crystal, symmetry, case, functional, remark, result
isolated neutral Ge–Tc atom pair, -, "lowest electronic state found, relative to the separate atoms", scalar-relativistic CCSD(T), "not checked against measurements; less sure, as one determinant describes the pair poorly", pair potential V(r) at r = 1.2 Å 61.91 eV
adsorbed SiH3 on the silicon-terminated (111) surface of CoSi2 already bearing 6.3 CH2CHCH2 per square nanometer, -, 1.12 nm² cell, rev-vdW-DF2, "the surface itself rearranges; the layer rearranges into a higher form than its reference, and a lower one may exist; the search may have missed a lower arrangement of the layer", Bader charge on the adsorbate (net) -0.02 e; adsorption-induced work function change 0.17 eV; upper end of the adsorbate's harmonic vibrational spectrum 2244 cm^-1
amorphous Si3N4 with 4.3 NH2 and 4.3 NH per nm², -, "etch step (*N)3SiF + HF(g) → (*N)2SiF2 + *NH (HF breaking the Si-N back bond, with a neighbouring group of the surface as the proton's relay), at the Si that starts bonded to F at 1.61, N at 1.74, N at 1.74 and N at 1.75 Å, whose 1.74 Å bond breaks, 1.16 nm² cell", HSE06-D3(BJ)//r²SCAN+rVV10, "its edge-sharing tetrahedra may be unusually reactive; one patch of a glass that a learned potential made; one site of one small amorphous model; the surface is metastable, as it has a lower form", "theoretical post-reaction thin-slab bandgap (products adsorbed, surface states included) 4.71 eV"
Sr-substituted m-phase Hf0.25Zr0.75O2 (P21/c) with a Sr cation fraction of 3.12% and a compensating O-vacancy fraction of 1.56%, -, "stress-free, one quasi-random Zr24Hf7SrO63 cell", r2SCAN, not checked against measurements, tr(ε_∞)/3 4.73
"m-HfO2 (001) slab in vacuum (P21/c, 6 cation layers)", -, with 2 × (O added as a peroxide) on each face per 26 Å² cell, r²SCAN+rVV10, not checked against measurements, "Δd_1,2/d_bulk (cation layers counted from the surface, average of both surfaces) 1.1 %; Δd_2,3/d_bulk (cation layers counted from the surface, average of both surfaces) 1.3 %; Δd_3,4/d_bulk (cation layers counted from the surface, average of both surfaces) 1.1 %"
perovskite modification of GdScO3, -, "(001) film at +3% biaxial strain, space group Cc, pseudocubic axes a ≤ b", r²SCAN+rVV10, not checked against measurements, average polar displacement of Sc along a 0.142 Å; average polar displacement of Sc along b 0.142 Å; average c-axis polar displacement of scandium atoms 0.117 Å; point-charge polarization with formal ionic charges 62.0 μC/cm²
gaseous BiMe3, -, name: trimethylbismuth, r²SCAN-D4//ωB97X-D3(BJ), not checked against measurements, vertical ionization potential 8.26 eV
gas-phase oxidative addition of HCl to Ir(CH2CHCH2)(CO)2 to form IrH(CH2CHCH2)Cl(CO)2, -, -, ωB97X-D3(BJ), the path may end in a higher isomer of the product, "reaction entropy ΔS_r (298 K, 1 bar) -154.6 J/(mol K); zero-point energy difference (products minus reactants) 13.2 kJ/mol"
the reaction SiBr2N(CH3)2* → N(CH3)2* + SiBr2* on Si-terminated tetragonal MoSi2(112), -, -, rev-vdW-DF2, this method missed its lab check, "intrinsic activation energy of the surface step, from the adsorbed reactant 0.29 eV"
gas-phase ion-pair formation e⁻ + BCl(OMe) → B(OMe)⁺ + Cl⁻ + e⁻, -, -, CCSD(T)//ωB97X-D3(BJ), not checked against measurements, thermodynamic threshold (T = 0 K) 8.54 eV
alpha-quartz silicon dioxide, #154, "C(O)-C(Si), charge +2, C1 symmetry, local vibrational mode: the 2nd highest of 4, mainly a stretch of O-C", PBEsol at r²SCAN's lattice, "its lab check passed, but had no case like this", ω_harm 1536 cm^-1
the gas-phase reaction HfCl3(NHEt) → HfCl3(NH2) + C2H4, -, -, PBE0-D3(BJ), not checked against measurements, "ΔrH(298 K) 87.2 kJ/mol; ΔrS(298 K, 1 bar) 165 J/(mol K)"
"(NH2 + H)/Si(100)-(2×1) (1 NH2 and 1 H per dimer, all NH2 on the same side of the row)", -, "reaction BuSH → SBu* + H* (by S-H scission, opening one of the surface's Si-Si bonds; BuSH = butanethiol), 1.18 nm² cell", r²SCAN+rVV10, this method missed its lab check on barriers, barrier height measured from the adsorbed state 1.57 eV; ΔE‡ relative to the separated reactants 1.03 eV
layered hexagonal (held flat) Al0.75Sc0.25N with Ga on 50% of the cation sites, -, "stress-free, one quasi-random Ga24Sc12Al12N48 cell", LDA, not checked against measurements, relative energy (wurtzite phase = 0) 208.4 meV per formula unit
amorphous InGaZnO4 (cooled at 270 K/ps), -, "Zn atom (bonded to 4 O; 2.42 Å from the defect) (the lower in coupling of 2 such) at an O vacancy holding two H (charge +2; as one H on metal and a hydroxyl; the missing O was bonded to 2 Ga and 1 Zn; nearest metals Ga at 1.8 Å, Zn at 1.9 Å, Ga at 2.4 Å, In at 2.8 Å and Zn at 3.6 Å)", LAK on r²SCAN geometries, such values missed their lab check; a learned potential made the glass; includes a lasting rearrangement of the glass, ⁶⁷Zn quadrupole coupling constant (C_Q) -14.4 MHz
a free-standing (010) film of 6 cation layers cut from polar orthorhombic (Pca21) ZrO2, -, "polar axis c, with 1 × (O added as a peroxide) on each face per 27 Å² cell", one-shot HSE06 on r²SCAN+rVV10 orbitals and geometries, not checked against measurements; the k-mesh can miss a band edge, "EA (bulk band edge, mean of both faces) 2.82 eV"
"dissociative electron ionisation of an isolated MoH2 molecule giving neutral MoH, H⁺ and 2 outgoing electrons", -, -, ωB97M-V//ωB97X-D3(BJ), not checked against measurements, thermodynamic threshold (T = 0 K) 15.89 eV
the gas-phase reaction NH2Cl → NHCl + H, -, -, a collision-limit estimate on PBE0-D3(BJ), not checked against measurements, log10 of the upper limit to the high-pressure-limit rate constant (s⁻¹) at 200 °C -23.9; log10 of the upper limit to the high-pressure-limit rate constant (s⁻¹) at 300 °C -16.8; log10 of the upper limit to the high-pressure-limit rate constant (s⁻¹) at 400 °C -11.8
Cl_O in a-Ga2O3, -, "at an O site originally bonded to Ga at 1.79 Å, Ga at 1.86 Å, Ga at 1.98 Å, Fermi level at the conduction band minimum, against ½Cl2 and ½O2", HSE06, "a learned potential made the glass; not checked against measurements; one site in one model; the ion has left its site, so it's more like an interstitial near a neutral vacancy; includes a lasting rearrangement of the glass", formation energy at charge -1 2.93 eV
amorphous In-Ga-Zn oxide (In:Ga:Zn = 1:3:6), -, "O atom (bonded to 1 In, 1 Ga and 2 Zn; 3.42 Å from the defect) at an O vacancy holding one H (charge -1; as H on metal; the missing O was bonded to 2 Ga and 1 Zn; nearest metals Ga at 1.8 Å, Zn at 2.0 Å, Ga at 2.4 Å, Zn at 2.5 Å and Zn at 3.1 Å)", r2SCAN, "not checked against measurements; a learned potential made the glass; it may ionize in a larger cell; metals trap two of the electrons, and in HSE06 such forms are almost never as stable as charge +1; without the cell's charged background, about 0.2 eV higher per unit of positive charge; with the core hole its sign may differ", initial-state O 1s core-level shift (CLS) from the mean O binding energy in the defect-free film 0.36 eV; defect-induced initial-state shift in the O 1s binding energy of the same atom 0.00 eV
gaseous TiBr⁻, -, "triplet, anion of: titanium monobromide", r²SCAN-D4//ωB97X-D3(BJ), "the singlet is spin-contaminated, so the true gap is probably about twice this", S–T gap E_singlet − E_triplet (without ZPVE) 0.53 eV
amorphous 4:1:1 indium-gallium-zinc oxide, -, "O atom (bonded to 3 In and 1 Zn at 2.10 to 2.25 Å), defect-free, quenched sample 4", r²SCAN with semicore states, such values missed their lab check; a learned potential made the glass, C_Q(¹⁷O) 2.61 MHz
gaseous RuBr2(CO), -, name: dibromo(carbonyl)ruthenium, ωB97M-V//ωB97X-D3(BJ), not checked against measurements, vertical ionization potential 9.33 eV; E(neutral) − E(anion) with both at the neutral equilibrium geometry 3.10 eV; adiabatic electron affinity E_ea 3.23 eV; vertical detachment energy (VDE) of the anion 3.37 eV
gas-phase protolysis Ir(acac)(cod) + HI → Ir(cod)I + Hacac, -, "Hacac: acetylacetone (enol), acac: acetylacetonate, cod: 1,5-cyclooctadiene", ωB97M-V//ωB97X-D3(BJ), this method missed its lab check on transition metals' reaction enthalpies, reaction enthalpy ΔH_r (298 K) 46.7 kJ/mol; Gibbs free energy change for the reaction at 100 °C and 1 bar 25.9 kJ/mol; Gibbs free energy change for the reaction at 200 °C and 1 bar 20.4 kJ/mol; Gibbs free energy change for the reaction at 300 °C and 1 bar 15.1 kJ/mol; Gibbs free energy change for the reaction at 400 °C and 1 bar 9.9 kJ/mol
Ga0.75Sc0.25N in the NaCl (B1) structure containing 2.08% indium on the metal sites, -, "stress-free, one quasi-random Ga35Sc12InN48 cell", PBEsol, not checked against measurements, a 4.302 Å
NH2 adsorbed on Ir(111) precovered with 7.8 O per nm², -, 1.03 nm² cell, optB88-vdW//rev-vdW-DF2, the same calculation in rev-vdW-DF2 missed its lab check on clean surfaces, formation energy referenced to gas-phase NH3 and H2 0.42 eV; adsorption energy difference from the bare surface (positive if weaker) 0.89 eV
diamond-cubic Ge, Fd-3m, "Ga on Ge's site next to P on Ge's site, at the measured lattice, charge 0, C3v symmetry, atom: the defect's P, with 3 Ge and 1 Ga as neighbours", r2SCAN, -, "ω_E (stiffest axis, all other atoms clamped) 310 cm^-1; Einstein-oscillator wavenumber ν̃_E for one atom vibrating along its second-stiffest axis in an otherwise rigid lattice 310 cm^-1; Einstein wavenumber along the softest principal axis (all other atoms fixed) 309 cm^-1"
fluorinated (-111) surface of monoclinic HfO2 with 18.3 F atoms per nm², -, "reaction Hf* + 4 F* + 2 Zn(C2H5)2(g) → Hf vacancy + HfF2(C2H5)2(g) + 2 ZnF(C2H5)(g) at a top Hf atom (originally bonded to already come out onto the surface, 6.3 Å from its site, and has 6 F), in a rebuilt form of the surface, 1.31 nm² cell", RPBE//r²SCAN+rVV10, "r2SCAN+rVV10 missed its lab check on which materials etch; the surface has many rebuilt forms, and lower ones may exist; the surface is metastable, as it has a lower form", total reaction energy per atom removed 3.30 eV
cubic diamond (carbon), -, "B(C)-H(i), charge 0, C1 but nearly Cs symmetry, atom: the defect's B, with 1 H and 4 C as neighbours", r2SCAN, -, "maximum eigenvalue of the atom's 3×3 on-site Hessian block (all other atoms frozen) 50.1 eV/Å²; on-site force constant along the intermediate principal axis (all other atoms fixed) 48.5 eV/Å²; on-site IFC (softest axis, other atoms fixed) 22.3 eV/Å²"
solid Li2(diglyme)(hfac)2(H2O), -, "molecular crystal, space group P-1, 2 formula units per primitive cell, an ordered model of a disordered crystal", rev-vdW-DF2, -, average Li–O bond length 2.039 Å; shortest intermolecular oxygen–hydrogen contact distance 1.80 Å; shortest intermolecular carbon–hydrogen contact distance 2.67 Å; shortest intermolecular fluorine–hydrogen contact distance 2.39 Å; shortest intermolecular oxygen–lithium contact distance 3.57 Å
Ru 4-mer on monolayer hexagonal BN, -, unreacted with the surface, PBEsol, the same calculation in r2SCAN+rVV10 missed its lab check, energy of the heaped or upright form less the flat-lying form -0.29 eV
the reaction CH3C(CH2)O* → CH3C(CH)O* + H* on Ru(0001), -, -, harmonic transition-state theory on optB88-vdW//rev-vdW-DF2, the same calculation in rev-vdW-DF2 missed its lab check on barriers, "log10 k_fwd (s⁻¹) at 200 °C 11.1; log10 k_fwd (s⁻¹) at 300 °C 11.5; log10 k_fwd (s⁻¹) at 400 °C 11.9; log10 of the site-normalized backward rate constant in s⁻¹ at unit coverages, 300 °C 7.0"